AgAs2 in No. 14 was studied in DFT (r2SCAN), where its density equals 6.24 g/cm³, its energy above competing phases equals 33 meV/atom and its cohesive energy equals 2.84 eV/atom.
Within Eliashberg theory (on r²SCAN's linear response, with PBEsol's spin-orbit correction), Ge5Te6 in No. 166 is found to have a Sommerfeld coefficient γ in r2SCAN, with any correction for spin-orbit coupling of 30.87 mJ/(mol K²), a superconducting temperature by anisotropic Eliashberg theory in r2SCAN, with any correction for spin-orbit coupling of 4.6 K, an electron-phonon coupling λ of 0.93, a superconducting temperature by isotropic Eliashberg theory in r2SCAN, with any correction for spin-orbit coupling of 4.3 K, a spread of the superconducting gap over the Fermi surface in r2SCAN, with any correction for spin-orbit coupling of 34 % and a London penetration depth without defects in r2SCAN, with any correction for spin-orbit coupling of 98 nm.
pyrite PtP2 was studied in r²SCAN's bands fitted to HSE06's (with spin-orbit coupling), where its band gap of the bands used, in HSE06 with spin-orbit coupling, negative for an overlap equals 1.69 eV.
Ca5Y3Te8 in No. 123 was studied in r²SCAN+rVV10, where its volume equals 30.6 Å³/atom.
Within r²SCAN+rVV10, Cd2ZnAs2 in I41/acd is found to have a density of 6.19 g/cm³, an energy above competing phases of 6 meV/atom and a cohesive energy of 2.25 eV/atom.
Cu3HfO4 in No. 12 was studied in r²SCAN+U, where its bulk modulus equals 93 GPa.
The (001) facet of Mg6Au3Sn in No. 123 was studied in DFT-PBEsol, where its work function equals 4.27 eV.
BaSr3Mn4O12 in R-3m was studied in r²SCAN+U, with HSE06's ε∞, where its highest vibration at Γ, with the longitudinal shift equals 767 cm⁻¹ and its largest principal refractive index equals 2.76.
CuZn2Au3Si2Te8 in P-4 was studied in Boltzmann equation in r²SCAN, where its share of the lattice thermal conductivity that is tunnelling between modes at 300 K by the Boltzmann equation in r2SCAN equals 36.72 %, its mean width of the phonons, as a share of their frequency, at 300 K by the Boltzmann equation in r2SCAN equals 6.87 % and its mean lattice thermal conductivity at 300 K by the Boltzmann equation in r2SCAN equals 0.35 W/(m K).
Within r²SCAN+rVV10, ordered Cd0.5Zn0.5O in No. 122 is found to have a density of 6.37 g/cm³, an energy above competing phases of 73 meV/atom and a cohesive energy of 3.59 eV/atom.
Within DFT (r2SCAN), Cu6BeAl in Fm-3m is found to have a bulk modulus of 153 GPa.
Within r²SCAN+rVV10, Ba2WO4(O2) in No. 14 is found to have a density of 5.74 g/cm³, an energy above competing phases of 96 meV/atom and a cohesive energy of 5.92 eV/atom.
Within r²SCAN+rVV10, KTiAs in P4/nmm is found to have a spin polarisation of the current, negative for the minority spin of 60 %, a root-mean-square Fermi velocity of 1.62 10⁵ m/s, a lowest plasma frequency of any direction of 0.29 eV, a resistivity times mean free path of 113.3 10⁻¹⁶ Ω m², a resistivity times mean free path, along the best axis of 80.5 10⁻¹⁶ Ω m² and a resistivity times mean free path, along the worst axis of 615.5 10⁻¹⁶ Ω m².
CsSbTe4 in No. 2 was studied in r²SCAN+rVV10, where its net moment equals 0.00 μB/atom.
Within DFT (r2SCAN), the (10-11) facet of ζ′-Au5Sn is found to have a surface energy of 0.71 J/m2.
Within DFT (r2SCAN), Mg3In2GaAs3Se3 in No. 6 is found to have an energy of formation of -0.89 eV/atom.